Relaxed structures from a DFT study of interstitial V at the Lomer edge dislocation in Si (Fd-3m)

They can include metastable forms and reference structures, such as a clean host or a free molecule. Learned potentials proposed many of the starting structures, and made any amorphous part.

The defect in the dipole's cell (Si560V, charge -3, net moment 0.2 μB), relaxed in r2SCAN:
561
Lattice="19.118 -19.3038 -1.9265 19.1181 19.3038 1.9234 0 0 15.3992" pbc="T T T"
Si 32.032 -0.547 -0.053
Si 19.22 -17.245 0
Si 21.233 -15.863 -0.001
Si 17.411 -15.836 0.002
Si 15.886 -11.698 -0.002
Si 19.639 -11.73 0.007
Si 23.475 -11.728 0.001
Si 12.117 -11.586 -0.001
Si 25.447 -10.359 0.001
Si 14.039 -10.315 -0.001
Si 17.775 -10.332 0
Si 21.556 -10.341 0.004
Si 8.277 -6.487 0
Si 12.113 -6.483 0
Si 15.819 -6.319 0
Si 19.514 -6.205 0.001
Si 23.366 -6.174 0.003
Si 27.321 -6.019 -0.006
Si 31.256 -5.981 -0.027
Si 10.195 -5.246 0
Si 6.496 -5.034 -0.001
Si 13.893 -5.028 0
Si 17.568 -4.821 -0.001
Si 21.369 -4.81 -0.001
Si 25.243 -4.744 -0.001
Si 33.35 -4.712 -0.025
Si 29.263 -4.533 -0.029
Si 9.011 -1.248 -0.001
Si 11.391 -1.243 0
Si 5.431 -0.765 0.001
Si 14.968 -0.761 -0.001
Si 1.569 -0.705 0
Si 18.815 -0.709 0.001
Si 22.667 -0.675 0.003
Si 35.943 -0.662 -0.002
Si 26.592 -0.565 -0.003
Si 18.865 -18.592 1.923
Si 17.595 -14.482 1.923
Si 21.409 -14.492 1.923
Si 19.542 -13.104 1.923
Si 23.406 -13.131 1.923
Si 15.82 -13.013 1.924
Si 10.191 -9.034 1.924
Si 14.042 -9.028 1.924
Si 17.774 -8.995 1.925
Si 21.55 -8.952 1.925
Si 25.443 -8.922 1.924
Si 29.305 -8.894 1.918
Si 8.262 -7.765 1.925
Si 12.12 -7.762 1.924
Si 15.883 -7.635 1.924
Si 19.617 -7.571 1.925
Si 23.46 -7.567 1.926
Si 27.362 -7.462 1.92
Si 10.199 -3.997 1.924
Si 6.591 -3.73 1.924
Si 13.809 -3.723 1.924
Si 17.383 -3.463 1.923
Si 21.191 -3.441 1.924
Si 25.129 -3.348 1.922
Si 33.473 -3.336 1.915
Si 29.298 -3.089 1.91
Si 8.51 -2.482 1.924
Si 11.887 -2.479 1.925
Si 4.998 -2.102 1.924
Si 15.404 -2.095 1.923
Si 19.187 -2.051 1.924
Si 23.031 -2.026 1.924
Si 35.585 -2.017 1.919
Si 27.024 -1.901 1.921
Si 31.584 -1.882 1.893
Si 7.955 1.902 1.925
Si 12.444 1.905 1.924
Si 3.958 2.027 1.925
Si 16.425 2.031 1.924
Si 20.271 2.053 1.925
Si 24.066 2.088 1.925
Si 34.549 2.101 1.925
Si 27.618 2.432 1.91
Si 31 2.438 1.914
Si 10.203 3.127 1.924
Si 6.061 3.351 1.924
Si 14.334 3.36 1.924
Si 18.267 3.445 1.925
Si 22.087 3.454 1.925
Si 25.694 3.683 1.918
Si 32.92 3.695 1.919
Si 29.308 3.951 1.915
Si 8.261 7.505 1.924
Si 12.122 7.509 1.922
Si 16.02 7.587 1.923
Si 19.865 7.562 1.924
Si 23.614 7.595 1.92
Si 27.381 7.71 1.919
Si 10.192 8.958 1.92
Si 14.047 8.963 1.921
Si 17.948 8.962 1.924
Si 21.725 8.965 1.922
Si 25.46 8.981 1.921
Si 29.307 8.987 1.922
Si 23.689 12.979 1.924
Si 19.985 13.103 1.924
Si 16.114 13.15 1.921
Si 18.128 14.502 1.919
Si 21.941 14.48 1.923
Si 19.22 -17.246 3.846
Si 21.232 -15.864 3.846
Si 17.41 -15.837 3.843
Si 15.885 -11.699 3.85
Si 19.639 -11.731 3.841
Si 23.477 -11.727 3.846
Si 12.117 -11.586 3.849
Si 25.45 -10.357 3.846
Si 14.039 -10.315 3.848
Si 17.775 -10.333 3.848
Si 21.556 -10.343 3.844
Si 8.277 -6.486 3.849
Si 12.115 -6.482 3.848
Si 15.822 -6.318 3.848
Si 19.522 -6.202 3.848
Si 23.382 -6.167 3.848
Si 27.338 -6.019 3.847
Si 31.266 -6.006 3.847
Si 10.195 -5.246 3.849
Si 6.495 -5.034 3.849
Si 13.896 -5.028 3.848
Si 17.574 -4.821 3.848
Si 21.383 -4.81 3.848
Si 25.27 -4.739 3.848
Si 33.34 -4.724 3.847
Si 29.302 -4.545 3.848
Si 9.01 -1.247 3.848
Si 11.391 -1.242 3.849
Si 5.424 -0.766 3.849
Si 14.973 -0.762 3.848
Si 1.556 -0.709 3.849
Si 18.824 -0.71 3.848
Si 22.686 -0.677 3.848
Si 35.919 -0.668 3.847
Si 26.629 -0.558 3.848
Si 31.975 -0.556 3.847
Si 7.559 0.548 3.849
Si 12.844 0.553 3.848
Si 3.62 0.671 3.849
Si 16.775 0.68 3.848
Si 20.633 0.71 3.848
Si 24.497 0.754 3.848
Si 34.111 0.766 3.847
Si 28.113 1.212 3.847
Si 30.5 1.218 3.848
Si 10.197 4.592 3.849
Si 6.185 4.752 3.849
Si 14.203 4.758 3.849
Si 18.085 4.816 3.849
Si 21.902 4.81 3.848
Si 25.604 4.986 3.848
Si 33.011 4.996 3.847
Si 29.307 5.193 3.847
Si 8.242 6.057 3.849
Si 12.153 6.063 3.848
Si 16.094 6.186 3.849
Si 19.957 6.195 3.849
Si 23.676 6.281 3.848
Si 27.388 6.436 3.848
Si 31.223 6.44 3.847
Si 21.727 10.303 3.848
Si 25.461 10.268 3.848
Si 14.042 10.402 3.843
Si 17.949 10.353 3.848
Si 16.037 11.749 3.846
Si 19.885 11.733 3.848
Si 23.619 11.662 3.848
Si 12.119 11.867 3.834
Si 22.13 15.839 3.848
Si 18.306 15.869 3.847
Si 20.324 17.251 3.847
Si 18.879 -18.586 5.773
Si 17.614 -14.461 5.752
Si 21.412 -14.491 5.769
Si 19.555 -13.09 5.761
Si 23.409 -13.131 5.769
Si 15.82 -13.014 5.775
Si 10.193 -9.033 5.774
Si 14.044 -9.027 5.772
Si 17.776 -8.995 5.771
Si 21.546 -8.959 5.769
Si 25.442 -8.924 5.77
Si 29.304 -8.895 5.776
Si 8.263 -7.764 5.774
Si 12.121 -7.761 5.773
Si 15.885 -7.634 5.772
Si 19.618 -7.571 5.771
Si 23.457 -7.571 5.768
Si 27.361 -7.463 5.774
Si 10.199 -3.997 5.773
Si 6.591 -3.73 5.773
Si 13.809 -3.723 5.772
Si 17.383 -3.463 5.772
Si 21.191 -3.441 5.772
Si 25.129 -3.347 5.772
Si 33.472 -3.336 5.78
Si 29.298 -3.089 5.785
Si 8.51 -2.482 5.772
Si 11.887 -2.479 5.773
Si 4.998 -2.102 5.774
Si 15.404 -2.096 5.772
Si 19.187 -2.051 5.772
Si 23.03 -2.026 5.772
Si 35.584 -2.017 5.774
Si 27.024 -1.901 5.774
Si 31.584 -1.882 5.801
Si 7.955 1.902 5.773
Si 12.445 1.905 5.772
Si 3.959 2.027 5.773
Si 16.425 2.031 5.772
Si 20.271 2.053 5.771
Si 24.066 2.087 5.771
Si 34.549 2.101 5.768
Si 27.618 2.432 5.784
Si 31 2.438 5.781
Si 10.203 3.127 5.772
Si 6.062 3.351 5.772
Si 14.334 3.36 5.773
Si 18.267 3.445 5.772
Si 22.087 3.454 5.772
Si 25.694 3.682 5.777
Si 32.92 3.694 5.775
Si 29.307 3.95 5.78
Si 8.263 7.506 5.773
Si 12.122 7.511 5.773
Si 16.017 7.591 5.773
Si 19.864 7.562 5.773
Si 23.613 7.595 5.776
Si 27.381 7.709 5.776
Si 10.194 8.961 5.773
Si 14.045 8.969 5.773
Si 17.946 8.964 5.773
Si 21.725 8.965 5.774
Si 25.459 8.981 5.775
Si 29.306 8.986 5.773
Si 23.686 12.98 5.772
Si 16.111 13.147 5.774
Si 19.982 13.103 5.773
Si 18.121 14.498 5.773
Si 21.937 14.479 5.773
Si 19.236 -17.238 7.695
Si 21.244 -15.859 7.696
Si 17.454 -15.795 7.673
Si 15.89 -11.697 7.698
Si 19.636 -11.736 7.694
Si 23.475 -11.729 7.694
Si 12.122 -11.582 7.699
Si 25.447 -10.36 7.693
Si 14.043 -10.312 7.697
Si 17.777 -10.331 7.697
Si 21.554 -10.345 7.694
Si 8.277 -6.486 7.698
Si 12.114 -6.483 7.697
Si 15.819 -6.319 7.696
Si 19.514 -6.205 7.695
Si 23.365 -6.176 7.691
Si 27.32 -6.02 7.699
Si 31.255 -5.982 7.722
Si 10.195 -5.246 7.698
Si 6.496 -5.034 7.698
Si 13.894 -5.028 7.697
Si 17.568 -4.821 7.697
Si 21.37 -4.811 7.696
Si 25.242 -4.745 7.695
Si 33.35 -4.712 7.72
Si 29.262 -4.534 7.723
Si 9.011 -1.248 7.697
Si 11.391 -1.243 7.698
Si 5.431 -0.765 7.698
Si 14.968 -0.761 7.696
Si 1.569 -0.706 7.699
Si 18.815 -0.709 7.695
Si 22.667 -0.675 7.693
Si 35.943 -0.663 7.695
Si 26.593 -0.565 7.699
Si 32.032 -0.546 7.747
Si 7.563 0.549 7.697
Si 12.842 0.554 7.697
Si 3.628 0.673 7.698
Si 16.769 0.681 7.696
Si 20.623 0.712 7.695
Si 24.481 0.755 7.694
Si 34.141 0.777 7.69
Si 28.118 1.178 7.705
Si 30.51 1.19 7.703
Si 10.198 4.592 7.697
Si 6.188 4.753 7.697
Si 14.203 4.758 7.698
Si 18.086 4.815 7.697
Si 21.903 4.809 7.697
Si 25.609 4.979 7.708
Si 33.008 4.995 7.702
Si 29.313 5.187 7.712
Si 8.243 6.057 7.697
Si 12.153 6.063 7.698
Si 16.094 6.186 7.697
Si 19.958 6.195 7.697
Si 23.68 6.277 7.702
Si 27.393 6.43 7.704
Si 31.224 6.442 7.7
Si 21.725 10.306 7.697
Si 25.459 10.272 7.697
Si 14.042 10.402 7.704
Si 17.948 10.353 7.699
Si 16.036 11.749 7.702
Si 19.883 11.734 7.698
Si 23.617 11.664 7.697
Si 12.119 11.867 7.713
Si 22.13 15.839 7.698
Si 18.306 15.869 7.699
Si 20.324 17.251 7.698
Si 18.902 -18.582 9.623
Si 17.607 -14.471 9.623
Si 21.414 -14.489 9.622
Si 19.55 -13.097 9.622
Si 23.41 -13.128 9.622
Si 15.824 -13.011 9.623
Si 10.193 -9.031 9.623
Si 14.044 -9.026 9.622
Si 17.774 -8.995 9.622
Si 21.542 -8.959 9.62
Si 25.433 -8.929 9.617
Si 29.298 -8.893 9.626
Si 8.263 -7.763 9.623
Si 12.121 -7.76 9.622
Si 15.884 -7.633 9.622
Si 19.615 -7.571 9.621
Si 23.451 -7.571 9.618
Si 27.347 -7.469 9.62
Si 10.2 -3.999 9.623
Si 6.599 -3.731 9.623
Si 13.801 -3.725 9.622
Si 17.358 -3.466 9.622
Si 21.133 -3.447 9.621
Si 24.985 -3.364 9.617
Si 33.599 -3.321 9.643
Si 29.005 -3.097 9.636
Si 8.515 -2.482 9.622
Si 11.884 -2.48 9.623
Si 5.014 -2.1 9.624
Si 15.389 -2.094 9.622
Si 19.152 -2.05 9.622
Si 22.949 -2.027 9.62
Si 35.657 -2.016 9.621
Si 26.841 -1.947 9.617
Si 7.96 1.903 9.622
Si 12.444 1.905 9.622
Si 3.968 2.03 9.621
Si 16.424 2.032 9.621
Si 20.269 2.054 9.621
Si 24.062 2.088 9.62
Si 34.618 2.165 9.572
Si 27.638 2.403 9.638
Si 31.01 2.401 9.638
Si 10.204 3.127 9.622
Si 6.067 3.353 9.621
Si 14.333 3.36 9.622
Si 18.266 3.445 9.622
Si 22.086 3.456 9.621
Si 25.709 3.665 9.633
Si 32.922 3.686 9.625
Si 29.323 3.929 9.639
Si 8.261 7.504 9.623
Si 12.122 7.509 9.624
Si 16.019 7.587 9.624
Si 19.865 7.561 9.622
Si 23.611 7.598 9.623
Si 27.38 7.716 9.623
Si 10.191 8.958 9.627
Si 14.047 8.962 9.626
Si 17.948 8.961 9.623
Si 21.723 8.967 9.622
Si 25.457 8.985 9.622
Si 29.309 8.988 9.622
Si 23.688 12.981 9.621
Si 19.984 13.104 9.623
Si 16.113 13.151 9.627
Si 18.127 14.502 9.628
Si 21.94 14.481 9.623
Si 31.845 -1.798 9.754
Si 21.244 -15.859 11.548
Si 15.89 -11.696 11.548
Si 19.637 -11.735 11.549
Si 23.476 -11.727 11.547
Si 12.122 -11.582 11.547
Si 25.448 -10.357 11.547
Si 14.043 -10.312 11.548
Si 17.777 -10.33 11.548
Si 21.555 -10.343 11.548
Si 8.278 -6.487 11.549
Si 12.112 -6.484 11.548
Si 15.815 -6.32 11.548
Si 19.504 -6.207 11.548
Si 23.345 -6.182 11.547
Si 27.272 -6.034 11.547
Si 31.24 -5.971 11.547
Si 10.195 -5.246 11.548
Si 6.498 -5.034 11.548
Si 13.891 -5.028 11.548
Si 17.56 -4.82 11.548
Si 21.354 -4.81 11.548
Si 25.205 -4.74 11.547
Si 33.365 -4.726 11.547
Si 29.193 -4.585 11.548
V 29.955 -1.777 11.546
Si 9.013 -1.248 11.548
Si 11.392 -1.244 11.548
Si 5.44 -0.763 11.549
Si 14.964 -0.76 11.547
Si 1.591 -0.7 11.549
Si 18.805 -0.708 11.548
Si 22.649 -0.675 11.548
Si 26.549 -0.59 11.548
Si 35.977 -0.648 11.546
Si 32.383 -0.435 11.547
Si 7.568 0.55 11.548
Si 12.84 0.555 11.548
Si 3.641 0.679 11.549
Si 16.764 0.682 11.547
Si 20.613 0.714 11.547
Si 24.46 0.761 11.548
Si 34.307 0.948 11.547
Si 28.13 1.116 11.547
Si 30.557 1.102 11.548
Si 10.197 4.591 11.548
Si 6.186 4.752 11.548
Si 14.203 4.757 11.548
Si 18.086 4.814 11.548
Si 21.904 4.809 11.548
Si 25.607 4.984 11.547
Si 33.017 4.995 11.547
Si 29.312 5.199 11.547
Si 8.241 6.055 11.548
Si 12.153 6.061 11.548
Si 16.095 6.184 11.548
Si 19.958 6.194 11.548
Si 23.677 6.28 11.547
Si 27.39 6.436 11.547
Si 31.23 6.442 11.547
Si 21.726 10.306 11.546
Si 25.459 10.273 11.547
Si 17.952 10.35 11.547
Si 16.041 11.744 11.549
Si 19.885 11.734 11.548
Si 23.618 11.665 11.546
Si 22.154 15.839 11.548
Si 19.236 -17.238 11.551
Si 17.455 -15.794 11.573
Si 14.043 10.401 11.551
Si 12.118 11.863 11.561
Si 18.362 15.874 11.552
Si 20.361 17.255 11.551
Si 31.847 -1.798 13.34
Si 18.879 -18.586 13.473
Si 17.615 -14.459 13.493
Si 21.413 -14.489 13.475
Si 19.556 -13.088 13.483
Si 23.409 -13.128 13.473
Si 15.821 -13.013 13.472
Si 10.192 -9.033 13.473
Si 14.043 -9.027 13.474
Si 17.773 -8.995 13.475
Si 21.542 -8.959 13.475
Si 25.433 -8.929 13.476
Si 29.299 -8.893 13.468
Si 8.263 -7.764 13.474
Si 12.121 -7.761 13.474
Si 15.883 -7.634 13.474
Si 19.615 -7.571 13.474
Si 23.451 -7.571 13.476
Si 27.347 -7.469 13.473
Si 10.2 -3.999 13.474
Si 6.599 -3.732 13.474
Si 13.801 -3.725 13.474
Si 17.358 -3.465 13.473
Si 21.133 -3.447 13.474
Si 24.986 -3.364 13.477
Si 33.6 -3.322 13.451
Si 29.007 -3.094 13.457
Si 8.515 -2.482 13.473
Si 11.883 -2.48 13.474
Si 5.014 -2.1 13.474
Si 15.389 -2.094 13.473
Si 19.152 -2.05 13.474
Si 22.949 -2.027 13.474
Si 35.657 -2.016 13.472
Si 26.842 -1.947 13.478
Si 7.959 1.903 13.474
Si 12.444 1.905 13.474
Si 3.968 2.031 13.476
Si 16.424 2.031 13.473
Si 20.27 2.054 13.474
Si 24.062 2.088 13.475
Si 34.618 2.165 13.521
Si 27.638 2.403 13.456
Si 31.01 2.402 13.457
Si 10.204 3.127 13.474
Si 6.067 3.353 13.475
Si 14.333 3.36 13.473
Si 18.267 3.445 13.473
Si 22.086 3.456 13.475
Si 25.709 3.665 13.462
Si 32.923 3.686 13.468
Si 29.323 3.929 13.455
Si 8.259 7.503 13.473
Si 12.121 7.508 13.473
Si 16.02 7.586 13.473
Si 19.866 7.561 13.473
Si 23.611 7.599 13.471
Si 27.38 7.717 13.471
Si 10.189 8.955 13.473
Si 14.048 8.961 13.473
Si 17.947 8.961 13.473
Si 21.723 8.968 13.472
Si 25.457 8.985 13.472
Si 29.309 8.989 13.471
Si 23.691 12.979 13.472
Si 16.121 13.141 13.473
Si 19.991 13.102 13.473
Si 18.138 14.502 13.473
Si 21.946 14.481 13.473
Si 7.563 0.549 15.399
Si 12.842 0.554 15.399
Si 3.628 0.673 15.4
Si 16.769 0.681 15.399
Si 20.623 0.712 15.4
Si 24.481 0.756 15.402
Si 34.141 0.778 15.402
Si 28.118 1.178 15.388
Si 30.51 1.19 15.391
Si 10.197 4.591 15.398
Si 6.187 4.752 15.4
Si 14.203 4.757 15.398
Si 18.087 4.814 15.398
Si 21.903 4.81 15.399
Si 25.609 4.98 15.386
Si 33.009 4.996 15.392
Si 29.313 5.187 15.382
Si 8.241 6.056 15.399
Si 12.153 6.061 15.398
Si 16.095 6.184 15.398
Si 19.958 6.195 15.399
Si 23.68 6.278 15.392
Si 27.393 6.431 15.39
Si 31.224 6.443 15.394
Si 21.727 10.305 15.398
Si 25.46 10.272 15.397
Si 14.043 10.401 15.395
Si 17.952 10.35 15.399
Si 16.041 11.744 15.398
Si 19.885 11.734 15.398
Si 23.619 11.664 15.398
Si 12.118 11.863 15.385
Si 22.155 15.838 15.398
Si 18.362 15.874 15.395
Si 20.361 17.255 15.394
